DFT results

* O vacancy near the interface of the (001) face of monoclinic ZrO$_{2}$ on amorphous SiO$_{2}$, 0.8 Å from interface 2 on the m-ZrO$_{2}$ side, 2-fold Zr-coordinated site: HSE (remark: one site in one model; shallow levels aren't counted) stable charge with the Fermi level at the VBM of monoclinic ZrO2 2 e, stable charge with the Fermi level at the CBM of monoclinic ZrO2 -1 e